DFT results

r2SCAN predicts that Nb3Te(110) (space group Pm-3n) (outermost layer half a plane of Te, subsurface Nb) has an E_surf of 1.6 J/m2.
r2SCAN+U gives NiSb2F8(11-1) (space group C2/c) (outermost layer half a plane of F, subsurface Sb) an E_surf of 0.2 J/m2.
r2SCAN+rVV10 gives Tl2Se3(11-1) (space group C2/c) (outermost layer Tl, subsurface Tl and Se) an E_surf of 0.3 J/m2.
r2SCAN predicts that beta-MoSi2(10-10) (space group P6222) (outermost layer half a plane of Mo, subsurface 2 Si) has an E_surf of 2.4 J/m2.
r2SCAN+rVV10 gives C2H5AgN2O5(010) (space group P21/c) (outermost layer 2 O, subsurface H) an E_surf of 0.2 J/m2.
r2SCAN predicts that the (110) surface of Y3Ru4Ge13 (space group Pm-3n) (ending in half a plane of Ru2Ge over 3 Ge) has an E_surf of 1.1 J/m2.
r2SCAN predicts that Ba2PtO3(001) (space group Immm) (outermost layer O, subsurface Ba) has an E_surf of 0.5 J/m2.
r2SCAN+rVV10 gives LiGaBr4(001) (space group P21/c) (outermost layer Br, subsurface Br and Li) an E_surf of 0.1 J/m2.
r2SCAN+rVV10 predicts that SnO(111) (space group Cmce) (outermost layer SnO, subsurface O) has an E_surf of 0.3 J/m2.
r2SCAN gives the (100) surface of YbAg (space group Pm-3m) (ending in half a plane of Ag over Yb) an E_surf of 1.0 J/m2.
r2SCAN gives Ba5SrO6(10-1) (space group C2/m) (outermost layer Ba5SrO6, subsurface Ba5SrO6) an E_surf of 0.4 J/m2.
r2SCAN gives La5RuSn2(100) (space group Pbam) (outermost layer La, subsurface La and Sn) an E_surf of 0.8 J/m2.
r2SCAN predicts that Sm2BiO2(103) (space group I4/mmm) (outermost layer O, subsurface Sm2Bi) has an E_surf of 0.8 J/m2.
r2SCAN predicts that LaNb3O9(10-2) (space group P21/m) (outermost layer 2 O, subsurface 2 O and LaO) has an E_surf of 0.8 J/m2.
r2SCAN gives the (100) surface of GaTaF6 (space group Fm-3m) (ending in F over GaTaF4) an E_surf of 0.0 J/m2.
r2SCAN+U predicts that NdNiB5O10(10-1) (space group P21/c) (outermost layer O, subsurface B (out of BO), half a plane of O, O (out of BO) and O) has an E_surf of 0.9 J/m2.